First-principles data

According to ωB97M-V//ωB97X-D3(BJ), gaseous AsOBr (name: bromooxoarsenic) has an E(cation, optimized) − E(cation, neutral geometry) of -0.18 eV and an energy of the optimised anion relative to the vertically formed anion of -0.27 eV.